{"compound": "monoclinic ordered MgGe₀.₅Si₀.₅N₂", "space_group": "P2₁", "method": "GGA-PBEsol", "volume [Å^3/atom]": 11.2}
{"compound": "Ga2AlP2Sb", "system": "(11-20) film, about 8 Å thick (on the ordered crystal's own axes), with As for the outermost Sb", "method": "HSE06@PBE", "ionization potential (IP) [eV]": 5.52}
{"compound": "tetragonal ordered In₀.₅Al₀.₅N", "space_group": "I-42d", "system": "(110) slab, 8.3 Å film", "method": "rev-vdW-DF2", "remark": "doubtful: it includes the strain energy of another functional's geometry", "surface energy σ [J m-2]": 2.01}
{"compound": "tetragonal YFe₂Si₂", "space_group": "I4/mmm", "method": "r2SCAN meta-GGA", "remark": "doubtful: it includes the strain energy of another functional's geometry", "ΔE_f [eV atom⁻¹]": -0.49}